Ta substituting for Ir at the Σ3 (111)[1-10] symmetric tilt grain boundary in CsCl-type IrAl (substituting on the most compressed Ir site, one solute atom per 0.62 nm²) was studied in r²SCAN (remark: not checked against measurements), where its ΔE_seg from a substitutional site in bulk IrAl (negative = attractive) equals -1.31 eV.